Calculated properties

* Pd2CoNiGe2Si2 in Pm: LAK (remark: doubtful: it includes the strain energy of another functional's geometry) energy of formation -0.12 eV/atom
* TaNbN2 in P-6m2: PET-MAD-S 1.6 (machine-learned potential) energy of formation -1.31 eV/atom
* NbInBi in Cc: DFT-PBE energy of formation 0.04 eV/atom
* MgSc6HfO12 in C2: DFT (LDA) (remark: doubtful: it includes the strain energy of another functional's geometry) energy of formation -3.58 eV/atom
* Si2TiO6 in I4/mmm: DFT-PBE (remark: doubtful: it includes the strain energy of another functional's geometry) energy of formation -1.85 eV/atom
* Bi2PbZrO6 in Pmm2: DFT-PBEsol energy of formation -1.72 eV/atom
* BaSr2V2O6 in C2/m: PBE+U energy of formation -2.81 eV/atom
* HgMnSi in F-43m: SevenNet-l3i5 (machine-learned potential) (remark: not the ground state) energy of formation 0.43 eV/atom
* K2TaNbO6 in Fm-3m: LAK (remark: doubtful: it includes the strain energy of another functional's geometry) energy of formation -2.88 eV/atom
* TlAlSb2 in P-4m2: DFT-r2SCAN energy of formation -0.07 eV/atom
* MoCrO6 in Amm2: SCAN (remark: doubtful: it includes the strain energy of another functional's geometry) energy of formation -1.82 eV/atom
* Sb2Te3, 2D form: PET-OMAD-S (machine-learned potential) energy of formation -0.09 eV/atom
* TiTa2NbCo8 in R3m: DFT-r2SCAN (remark: doubtful) energy of formation -0.13 eV/atom
* AlBN2 in Cmm2: optB88-vdW energy of formation -1.00 eV/atom
* Pb2SnTaO6 in P4/mmm: DFT-PBEsol energy of formation -1.80 eV/atom
* Mg3SiSe in P3m1: DFT-r2SCAN energy of formation -0.42 eV/atom
* Lu2AlAs3 in P-6m2: DFT-PBE (remark: doubtful: it includes the strain energy of another functional's geometry) energy of formation -0.87 eV/atom
* Hf2Zr3O10 in I4/mmm: DFT-PBEsol energy of formation -3.56 eV/atom
* LiZn2 in P63/mmc: PET-OMat-S (machine-learned potential) energy of formation -0.20 eV/atom
* Sc2In2GaN5 in R3m: DFT-PBEsol energy of formation -0.80 eV/atom
* Au3CuSn4 in P-3m1: MACE-MPA-0 (machine-learned potential) energy of formation -0.15 eV/atom
* PbSi in Pm-3m: PET-OMAD-S (machine-learned potential) energy of formation 0.51 eV/atom
* Sc9V4Fe in P63/mmc: DFT-PBE energy of formation 0.10 eV/atom
* KSrNbSbO6 in F-43m: revTPSS (remark: doubtful: it includes the strain energy of another functional's geometry) energy of formation -2.24 eV/atom